Simulation summary

Calculations on a neutral native P interstitial in Al$_5$As$_4$P (R3m) (30-atom cell) with PBEsol+D3 (remark: doubtful) yield a net spin moment of the cell of 0.228 μB and a largest spin moment on one atom of 0.063 μB.